First-principles data

## W₂Re₂TeSSe₆ (space group Pm, monoclinic)
HSE results
density of electronic states g(E) within roughly 0.4 eV on either side of the Fermi level: 0.304 states/eV per atom